First-principles data

According to r2SCAN+rVV10, an inhibitor layer of hexanethiol (bound by HexSH → C6H13* + S* + ½ H2) on bare Mo(110) surface (A = 1.54 nm², θ = 0.7 molecules nm⁻²) (remark: the first product reacted further; this form may be reached only by further steps) has a mean C-Mo bond length to the surface of 2.43 angstrom, a mean Q_Bader of a molecule's largest adsorbed fragment of -0.56 e and a μ_cell(inhibited) − μ_cell(uninhibited), positive for the positive end outward of 0.53 e Å.
At the LAK on r2SCAN geometries level, a Zn atom (bonded to 4 O; 3.32 Å from the defect) at an O vacancy holding one H (charge +1; as H on metal; the missing O was bonded to 1 Ga and 2 Zn; nearest metals Zn at 2.1 Å, Ga at 2.2 Å, Zn at 2.5 Å, Zn at 3.3 Å and Ga at 3.8 Å) in InGaZnO₄ (amorphous, low density, 5.53 g/cm³) (remark: such values missed their lab check; a learned potential made the glass; includes a lasting rearrangement of the glass) shows a zinc-67 quadrupolar coupling C_Q of 29.0 MHz.
According to transition-state theory on optB88-vdW//r2SCAN+rVV10, tricarbonyl(trimethylenemethane)ruthenium adsorbed on a full inhibitor layer of pyridine (bound by pyridine → C5H4N* + ½ H2; 4.5 per nm²) on clean (100)-oriented TiN surface (cell footprint 1.78 nm², gas pressure set to 10 Pa) (remark: not checked against measurements; its electronic state is in doubt; with estimated vibrations) has a log10 of the equilibrium fractional coverage of the molecular (non-dissociated) precursor state at 250 °C, ignoring its reactions of -9.3.
At the harmonic transition-state theory on optB88-vdW//rev-vdW-DF2 level, the surface reaction cyclo[CH₂CH₂CH₂CH₂CH₂CH₂](ads) → cyclo[CH₂CH₂CH₂CH₂CH₂CH](ads) + H(ads) on Ir(111) (remark: the same calculation in rev-vdW-DF2 missed its lab check on barriers) shows a log10 kf(200 °C) in s⁻¹ of 6.1, a log10 kf(300 °C) in s⁻¹ of 7.4, a log10 kf(400 °C) in s⁻¹ of 8.2, a log10 of the reverse rate constant in s⁻¹ at 300 °C, per site at unit coverages of 6.9 and a log10 of the probability of reaction per surface impingement from the gas at 300 °C of -1.1.